With vdW-DF-cx, we obtain for NbWMo4 (Cmmm) a DOS near EF (about ±0.2 eV) of 0.507 states/eV per atom.
With rMS-RPBEl, we obtain for tetragonal Al2Co5Ti3 (P4/mmm, no. 123) a DOS near EF (about ±0.2 eV) of 0.377 states/eV per atom, a spin polarization near the Fermi level of 78.50 % and a maximum local spin moment of 1.204 Bohr magnetons.
With GGA-PBEsol, we obtain for FeNi4In5 (P4/mmm) a DOS near EF (about ±0.2 eV) of 0.666 states/eV per atom and a maximum local spin moment of 2.180 Bohr magnetons.
With HSE, we obtain for BiTe (Fm-3m) (+1.5% biaxial strain in the (001) plane) a DOS near EF (about ±0.2 eV) of 0.763 states/eV per atom and a mean Fermi speed of 12.24 10⁵ m/s.